Compound	Symmetry	System	Functional	Remark	Result	expt.
LaRuP	P4/nmm	-	MACE-MPA-0 (machine-learned potential)	doubtful: it relaxed to a cell whose proportions differ from the given one's by over 8%	average volume per atom 22 A^3/atom	-
Ga2Te3	C2/m	-	vdW-DF2	-	computed energy band gap 0.0 eV	Ga2Te3 (F-43m): band gap = 1.1 eV (298 K)
WMo	Fd-3m	-	GAM	-	D(E) averaged from about 0.2 eV below to about 0.2 eV above EF 0.506 states/eV per atom; ΔE (vs. Cmmm phase) -0.19 meV atom⁻¹	-
SrCaO2	P4/mmm	3 + 3 superlattice	HSE06+BSE	-	index of refraction n at a wavelength of 589 nm accounting for electron-hole attraction 2.022	-